* amorphous InGaZnO4 of low density (5.53 g/cm³), O atom (neighbours Zn at 2.01 Å (which has 4 O), Zn at 2.10 Å (4 O), In at 2.13 Å (4 O), In at 2.28 Å (6 O); 2.85 Å from the defect) at an O vacancy (charge 0; the missing O was bonded to 1 In, 1 Ga and 2 Zn; nearest metals Ga at 1.6 Å, Zn at 1.8 Å, In at 2.2 Å, Zn at 2.6 Å and Ga at 3.5 Å): r2SCAN ΔSCF (remark: not checked against measurements; a learned potential made the glass) E_B(O 1s) − ⟨E_B(O 1s, defect-free film)⟩ 0.12 eV
* α-cristobalite SiO2 (101) with silanol number α_OH = 4.9 nm⁻² (single silanols), O atom (in C2H6InO3; bonded to 2 O) of the adsorbed product of the step O-InMe2* + O3 → O-InMe(OOOMe)* (earlier: InMe3 binds at O-H and loses Me as CH4), adsorbed at an areal density of 0.61/nm²: PBEsol ΔSCF on r2SCAN+rVV10 geometries (remark: not checked against measurements; the product may have lower forms) core-level O 1s binding-energy shift (relative to O bonded to 2 O in gaseous O3) -6.74 eV